First-principles data

At the DFT (PBEsol) level, Cs₂InI₅ (space group P4/mmm) shows an elastic stiffness coefficient c33 of 31.02 GPa, an elastic stiffness coefficient c44 of 1.57 GPa, a Poisson's ratio (Hill) of 0.343, a speed of sound (longitudinal, polycrystalline) of 1.808 km s⁻¹, a transverse elastic wave velocity in the polycrystal of 0.884 km s⁻¹ and a θ_D from elastic constants of 80.86 K.
According to r2SCAN meta-GGA, WCu4 (space group I4/m) has an elastic stiffness coefficient c33 of 270.8 GPa, an elastic stiffness coefficient c44 of 68.16 GPa, a Poisson's ratio (Hill) of 0.414, a speed of sound (longitudinal, polycrystalline) of 4.563 km s⁻¹, a transverse elastic wave velocity in the polycrystal of 1.750 km s⁻¹ and a θ_D from elastic constants of 255.3 K.
At the GFN1-xTB (tight binding) level, AlB₄N₃As₂ (space group R3m) shows an elastic stiffness coefficient c33 of 455.0 GPa, an elastic stiffness coefficient c44 of 66.93 GPa, a Poisson's ratio (Hill) of 0.330, a speed of sound (longitudinal, polycrystalline) of 8.045 km s⁻¹, a transverse elastic wave velocity in the polycrystal of 4.053 km s⁻¹ and a θ_D from elastic constants of 627.0 K.
At the DFT (PBEsol) level, LaCuAl4Ge2 (space group R-3m) shows an elastic stiffness coefficient c33 of 156.6 GPa, an elastic stiffness coefficient c44 of 54.12 GPa, a Poisson's ratio (Hill) of 0.239, a speed of sound (longitudinal, polycrystalline) of 5.699 km s⁻¹, a transverse elastic wave velocity in the polycrystal of 3.336 km s⁻¹ and a θ_D from elastic constants of 409.3 K.